DFT results

HSE gives Ba₂CaAu [P4/mmm] an enthalpy of formation of -0.34 eV atom⁻¹.